First-principles data

compound & symmetry & system & method & ionisation energy I at the semilocal level [eV] & electron affinity (semilocal DFT) [eV] \\
\hline
NaBiTeO6 & P312 & (0001) surface & r2SCAN+rVV10 & 6.96 & 5.09 \\
(001)-oriented Hf$_2$Br$_6$Cl surface & C2/m & against: TiO2 & r2SCAN+rVV10 & 4.75 & 4.26 \\